Calculated properties

ωB97M-V/SMD//B3LYP-D4 run on first transition state in the aqueous cleavage of the Si-Si bond of SiH(OSiH3)2-SiH3 (a cluster model of silicon's native oxide) by HF with H3O⁺, 3 further explicit waters, etchant at 1 mol/L, its parts already together, associative path; at this point: Si-F forms and 2 H transfers finished: WBI of the Si–Si bond to the leaving group = 0.94, charge of the central Si in Knizia's intrinsic atomic orbital scheme = 1.20 e, intrinsic atomic orbital (IAO) charge of the departing silicon = 0.35 e, WBI(Si–F, forming) = 0.24
ωB97M-V/SMD//B3LYP-D4 run on second transition state in the aqueous oxidation of the Si-Si bond of SiF3-SiF3 (a cluster model of silicon) by H2O2, extra explicit H2O: 3, etchant: 1 mol/L, reaction type: multistep oxidation finished: WBI of the Si–Si bond to the leaving group = 0.84, charge of the central Si in Knizia's intrinsic atomic orbital scheme = 1.61 e, intrinsic atomic orbital (IAO) charge of the departing silicon = 1.61 e
ωB97M-V/SMD//B3LYP-D4 run on TS2 for the aqueous H2O2 oxidation of the Si-Si bond in the Si(SiH3)F2-SiH3 silicon cluster, 4 further explicit waters, etchant at 1 mol/L, multistep oxidation; at this point: Si-O forms, Si-Si breaks, O-O breaks and H transfer finished: WBI of the Si–Si bond to the leaving group = 0.70, charge of the central Si in Knizia's intrinsic atomic orbital scheme = 1.28 e, intrinsic atomic orbital (IAO) charge of the departing silicon = 0.26 e
ωB97M-V/SMD//B3LYP-D4 run on first transition state in the aqueous oxidation of the Si-Si bond of SiF-Si at a corner of a ten-atom cage cut from silicon and capped with H, as on a (111) face (a cluster model of silicon) by peracetic acid with HF, 3 further explicit waters, etchant at 1 mol/L, its parts already together, multistep oxidation; at this point: Si-O forms and 3 H transfers finished: WBI of the Si–Si bond to the leaving group = 0.95, charge of the central Si in Knizia's intrinsic atomic orbital scheme = 0.66 e, intrinsic atomic orbital (IAO) charge of the departing silicon = 0.20 e, WBI(Si–O, forming) = 0.22
ωB97M-V/SMD//B3LYP-D4 run on second transition state in the aqueous cleavage of the Si-Si bond of SiF3-SiH(SiH3)2 (a cluster model of silicon) by OH⁻, 3 further explicit waters, etchant at 1 mol/L, associative path; at this point: Si-Si breaks finished: WBI of the Si–Si bond to the leaving group = 0.19, charge of the central Si in Knizia's intrinsic atomic orbital scheme = 2.03 e, intrinsic atomic orbital (IAO) charge of the departing silicon = -0.42 e
ωB97M-V/SMD//B3LYP-D4 run on second transition state in the aqueous oxidation of the Si-Si bond of SiH2F-SiH3 (a cluster model of silicon) by peracetic acid with HF, 3 further explicit waters, etchant at 1 mol/L, its parts already together, multistep oxidation; at this point: Si-O forms, Si-Si breaks, O-O breaks and 3 H transfers finished: WBI of the Si–Si bond to the leaving group = 0.73, charge of the central Si in Knizia's intrinsic atomic orbital scheme = 1.03 e, intrinsic atomic orbital (IAO) charge of the departing silicon = 0.35 e